| formula | system | functional | remark | result |
|---|---|---|---|---|
| amorphous-phase InGaZnO4 | O atom (neighbours Ga at 1.81 Å (which has 3 O), Zn at 1.95 Å (4 O), In at 2.05 Å (5 O); 3.09 Å from the defect) at an O vacancy (charge +1; the missing O was bonded to 1 In, 2 Ga and 1 Zn; nearest metals Ga at 1.8 Å, Zn at 2.1 Å, In at 2.3 Å, Ga at 2.3 Å and Ga at 3.4 Å) | DFT-r2SCAN | a learned potential made the glass; it may ionize in a larger cell; this form is never the stable one in HSE06 | atomic s spin population ρs in the PAW sphere 0.006 electrons; on-site p spin magnetisation within the PAW radius 0.039 electrons |
| a-In-Ga-O (cation ratio In:Ga = 3:1) | In atom (neighbours O at 2.03, 2.09, 2.10, 2.15 and 2.24 Å; nearest metal In at 3.21 Å; 5.12 Å from the defect) at an O vacancy (charge +1; the missing O was bonded to 4 In; nearest metals In at 2.0 Å, In at 2.3 Å, In at 2.6 Å, In at 3.4 Å and In at 3.9 Å) | DFT-r2SCAN | a learned potential made the glass; it may ionize in a larger cell; this form is never the stable one in HSE06 | atomic s spin population ρs in the PAW sphere 0.004 electrons; on-site p spin magnetisation within the PAW radius 0.002 electrons; d-orbital spin population in the atom's PAW sphere 0.001 electrons |
| a-In-Ga-O (cation ratio In:Ga = 2:1) | H atom (neighbours Ga at 1.60 Å (which has 3 O), Ga at 2.05 Å (4 O); nearest O at 2.52 and 2.69 Å) at an O vacancy holding one H (charge 0; as H on metal; the missing O was bonded to 2 In and 2 Ga; nearest metals Ga at 1.9 Å, Ga at 2.1 Å, In at 2.2 Å, In at 2.6 Å and Ga at 3.4 Å) | HSE06 on r2SCAN geometries | a learned potential made the glass; it may ionize in a larger cell; this form is never the stable one in HSE06 | atomic s spin population ρs in the PAW sphere 0.008 electrons |
| amorphous In-Ga-Zn oxide (In:Ga:Zn = 2:1:3) | Zn atom (neighbours O at 1.92, 1.93, 1.97 and 1.97 Å; nearest metal Ga at 2.93 Å; 4.37 Å from the defect) at an O vacancy holding one H (charge 0; as H on metal; the missing O was bonded to 2 In, 1 Ga and 1 Zn; nearest metals Zn at 2.1 Å, In at 2.2 Å, In at 2.2 Å, Ga at 2.2 Å and Zn at 3.4 Å) | HSE06 on r2SCAN geometries | a learned potential made the glass; this form is never the stable one in HSE06 | atomic s spin population ρs in the PAW sphere -0.002 electrons; on-site p spin magnetisation within the PAW radius -0.003 electrons; d-orbital spin population in the atom's PAW sphere 0.002 electrons |